With BEEF-vdW, on RPBE's structures, we obtain for the (010) surface of HfTa2C3 in Immm (slab: large) an E_ads(O) from BEEF-vdW of -0.19 eV.
With BEEF-vdW, on RPBE's structures, we obtain for the BiSnZnAs (011̄2) surface in R3m (remark: relaxed again to a volume 10% larger than its try's) an E_ads(O) from BEEF-vdW of 0.73 eV.
Calculations on the Ni₂Zr₄N (1 1 1) surface in Fd3̄m with BEEF-vdW, on RPBE's structures yield an E_ads(O) from BEEF-vdW of -3.03 eV.
With BEEF-vdW, on RPBE's structures, we obtain for the hexagonal Laves phase Os₂Tb (101̄2) surface an E_ads(O) from BEEF-vdW of -1.72 eV, an E_ads(N) from BEEF-vdW of -1.74 eV and an E_ads(N) − E_ads(O) (BEEF-vdW) of -0.01 eV.
With BEEF-vdW, on RPBE's structures, we obtain for the FeB-type CuLa (1 0 1) surface (remark: relaxed again to a volume 8% larger than its try's) an E_ads(O) from BEEF-vdW of -2.97 eV.
Calculations on the VTaN (0 0 1) surface in P4/nmm (slab: large) with BEEF-vdW, on RPBE's structures yield an E_ads(O) from BEEF-vdW of -0.19 eV.
With BEEF-vdW, on RPBE's structures, we obtain for the Fe2P-type Pt₂Ge (112̄1) surface an E_ads(O) from BEEF-vdW of 1.32 eV, a ΔE_CO* (BEEF-vdW) of -1.48 eV and a BEEF-vdW adsorption energy of O relative to that of CO of 2.80 eV.
Calculations on the (112) surface of TaGa3 in I4/mmm with BEEF-vdW, on RPBE's structures yield an E_ads(O) from BEEF-vdW of -1.17 eV.
Calculations on the CuZrSiAs (0 0 1) surface in P4/nmm (slab: large) with BEEF-vdW, on RPBE's structures yield an E_ads(O) from BEEF-vdW of 0.21 eV.
With BEEF-vdW, on RPBE's structures, we obtain for the anti-CdI2-type Ag₂F (011̄1) surface (remark: relaxed again to a volume 11% larger than its try's) an E_ads(O) from BEEF-vdW of 2.28 eV, a ΔE_OOH* (BEEF-vdW) of 3.94 eV and a BEEF-vdW adsorption energy of O relative to that of OOH of -1.65 eV.
Calculations on the AuCu3-type Pd₃Mg (1 1 1) surface with BEEF-vdW, on RPBE's structures yield an E_ads(O) from BEEF-vdW of 0.82 eV, a ΔE_OOH* (BEEF-vdW) of 3.12 eV and a BEEF-vdW adsorption energy of O relative to that of OOH of -2.30 eV.
With BEEF-vdW, on RPBE's structures, we obtain for the Zr₄MgN₅ (0 0 1) surface in I4/m an E_ads(O) from BEEF-vdW of -0.73 eV.
With BEEF-vdW, on RPBE's structures, we obtain for the Ti₉ScN₉ (1̄ 2 1) surface in P1̄ an E_ads(O) from BEEF-vdW of -2.70 eV.
Calculations on the τ-boride Co₂₁Zr₂B₆ (1 1 1) surface with BEEF-vdW, on RPBE's structures yield an E_ads(O) from BEEF-vdW of -0.76 eV.
With BEEF-vdW, on RPBE's structures, we obtain for the Cu₃Sr₂O₅ (1 1 1) surface in Cmmm an E_ads(O) from BEEF-vdW of 1.58 eV, a ΔE_OH* (BEEF-vdW) of -0.28 eV and a BEEF-vdW adsorption energy of O relative to that of OH of 1.86 eV.
With BEEF-vdW, on RPBE's structures, we obtain for the φ-In₂Ag (1 1 0) surface in I4/mcm (remark: relaxed again to a volume 9% larger than its try's) an E_ads(O) from BEEF-vdW of 0.31 eV, a ΔE_OOH* (BEEF-vdW) of 3.04 eV and a BEEF-vdW adsorption energy of O relative to that of OOH of -2.73 eV.
Calculations on the PdSc₂ (1 1 1) surface in Fd3̄m with BEEF-vdW, on RPBE's structures yield an E_ads(O) from BEEF-vdW of -3.88 eV, a ΔE_CO* (BEEF-vdW) of -2.67 eV and a BEEF-vdW adsorption energy of O relative to that of CO of -1.21 eV.
Calculations on the NiHf₆Sb₂ (112̄0) surface in P6̄2m with BEEF-vdW, on RPBE's structures yield an E_ads(O) from BEEF-vdW of -3.55 eV.
Calculations on the AuCu3-type Pd₃Sc (1 1 1) surface with BEEF-vdW, on RPBE's structures yield an E_ads(O) from BEEF-vdW of -0.12 eV, a ΔE_OOH* (BEEF-vdW) of 2.55 eV and a BEEF-vdW adsorption energy of O relative to that of OOH of -2.67 eV.
Calculations on the NbTaN (0 0 1) surface in P4/nmm (slab: large) with BEEF-vdW, on RPBE's structures yield an E_ads(O) from BEEF-vdW of -0.39 eV.
With BEEF-vdW, on RPBE's structures, we obtain for the (010) surface of GdPtAl2 in Cmcm an E_ads(O) from BEEF-vdW of -2.78 eV.
Calculations on the (0001) surface of ScMgB in P-3m1 with BEEF-vdW, on RPBE's structures yield an E_ads(O) from BEEF-vdW of -3.48 eV.
Calculations on the 1T-RhTe₂ (0001) surface with BEEF-vdW, on RPBE's structures yield an E_ads(O) from BEEF-vdW of 1.78 eV, a ΔE_OOH* (BEEF-vdW) of 3.89 eV and a BEEF-vdW adsorption energy of O relative to that of OOH of -2.11 eV.
With BEEF-vdW, on RPBE's structures, we obtain for the Ti₈C₃N₂ (2 2 1) surface in C2/m an E_ads(O) from BEEF-vdW of -3.72 eV.